First-principles data

crystal, space group, system, theory, remark, result
KAs, P212121, "neutral K vacancy (5-fold site), 32-atom cell, K-rich", AM05, doubtful: it includes the strain energy of another functional's geometry, defect formation energy 1.5 eV
VCo3Si5, I-4m2, "Ni substituting for Co (next to 8 Si), 1 in 12", AM05, -, density of states N(E) averaged over approximately E_F ± 0.4 eV 0.341 states/eV per atom
magnesium platinum gallium germanide Mg4Pt2GaGe, -, "(11-20)-oriented slab, ≈11-Å-thick layer with the outermost Mg substituted by Hg, indices in the ordered crystal's lattice basis", GGA-PBEsol, -, mean nearest-neighbour distance 2.613 angstrom; thickness excluding van der Waals radii 9.840 angstrom; nearest-neighbour distance from a substitution site to the rest of the slab 2.821 angstrom
niobium vanadium oxide NbV3O10, Pm, -, PET-OMAD-S+D3(BJ) (machine-learned potential), -, bulk modulus K 103 GPa
LuB2C(010), Pbam, 13.5 Å thick film, r²SCAN, -, density of states N(E) averaged over approximately E_F ± 0.2 eV 0.222 states/eV per atom
Sr2GeO4, Fddd, -, r²SCAN, -, E_form -2.8 eV per atom
potassium mercury telluride K2HgTe2, C2/m, "(110) face, 14.6 Å thick film", HSE, doubtful: it includes the strain energy of another functional's geometry, γ_surf 0.2 J/m^2
hafnium zirconium tantalum sulfide Hf2ZrTaS8, P2/m, "Bi_Hf defect (site 1 of 2), substitution level 1/4", rVV10, -, substitutional energy 4.8 eV
Ti5Se4, I4/m, "(110) surface, 13.6 Å film", HSE03, -, calculated band gap 0.0 eV
yttrium gold telluride Y7Au2Te2, Imm2, "neutral v_Y defect (next to 3 Te), 33-atom supercell", GGA-PBEsol, -, density of states N(E) averaged over approximately E_F ± 0.4 eV 1.011 states/eV per atom
W-Mo-Rh compound WMoRh2, Pmm2, "neutral W_Rh defect (site 2 of 2), 32-atom supercell", WC, -, density of states N(E) averaged over approximately E_F ± 0.4 eV 0.814 states/eV per atom
TaWGe2Si2, P4/mmm, "neutral Si_Ge defect, 24-atom supercell", v2-sregTM, -, density of states N(E) averaged over approximately E_F ± 0.4 eV 0.241 states/eV per atom